- NdOCl [P4/nmm]: r2SCAN+rVV10 crystallographic density D_x 5.90 g/cm^3, signed distance to the hull of all other phases (positive above) -204 meV per atom
- Fe1 S4 V2 [No. 12]: r2SCAN meta-GGA crystallographic density D_x 4.08 g/cm^3, signed distance to the hull of all other phases (positive above) 27 meV per atom, E_coh 4.70 eV/atom, total DOS at the Fermi energy 0.11 per eV per atom